Simulation summary

Calculations on neutral Sb_In (next to 4 As) in trigonal As₂In₃Sb (P3m1) (24-atom cell, from the pure elements) with PET-OMat-S (machine-learned potential) yield a formation energy of 1.22 eV.

With PBEsol, we obtain for a (1 1 0)-oriented tetragonal AlN₂Sc surface (P4/mmm) (6.5 Å film) a theoretical band gap of 1.20 eV.